DFT results

| compound | symmetry | system | theory | remark | result |
|---|---|---|---|---|---|
| 4H-silicon carbide | - | Ru_Si, hexagonal Si site, spin moment 1 μB in charge state +1 and 0 μB in charge state 0 | HISS | this method missed its lab check | (+/0) donor level above the valence band 0.89 eV; (+/0) donor level below the conduction band 2.79 eV |
| monoclinic HfO2 | P21/c | Ba on Hf's site next to a vacancy of O, on the O site with 3 Hf neighbours at a mean 2.08 Å, net spin 1 μB at charge -1 and 0 μB at charge -2 | HISS | this method missed its lab check | (-/2-) double acceptor level above the valence band 5.85 eV; (-/2-) double acceptor level below the conduction band 0.72 eV |
| monoclinic ZrO2 | P21/c | C on O's site next to La on Zr's site, in its lowest form at each charge | DD-r2SCAN | its two charges lie on unlike sites or axes; not checked against measurements | (3+/0) transition level above the valence band 3.38 eV; pressure coefficient of the (+3/0) transition level relative to the valence band maximum 21 meV/GPa; pressure coefficient of the energy separation from the (+3/0) level up to the CBM -19 meV/GPa |